compound & system & theory & remark & thermodynamically stable charge state for E$_F$ at the Si$_{0.75}$Ge$_{0.25}$ valence band maximum [e] & stable charge state for the Fermi level at the Si$_{0.75}$Ge$_{0.25}$ conduction band minimum [e] \\
\hline
Ge monovacancy in the vicinity of the Si$_{0.75}$Ge$_{0.25}$(110)/SiO$_2$ interface with Si$_{0.75}$Ge$_{0.25}$ epitaxially strained to Si & 2.9 Å deep in Si$_{0.75}$Ge$_{0.25}$ from interface 1, site coordinated by 1 Ge and 3 Si & HSE06 & one site in one model; shallow levels aren't counted & 0.00 & -2 \\